Ag1 B1 O4 Si1 (I-4); r²SCAN; density ρ 4.47 g/cc
F5 O1 V2 (C2); r²SCAN+U; density ρ 3.55 g/cc; signed distance to the hull of all other phases (positive above) 13 meV/atom
Nb1 Sb1 Sn1 (Fmmm); r²SCAN; density ρ 8.34 g/cc; signed distance to the hull of all other phases (positive above) 36 meV/atom; cohesive energy per atom 4.28 eV per atom; N(EF) 0.31 per eV per atom
Hg1 O6 Rb2 Se2 (R-3m); r²SCAN; density ρ 5.37 g/cc; signed distance to the hull of all other phases (positive above) 10 meV/atom; cohesive energy per atom 3.39 eV per atom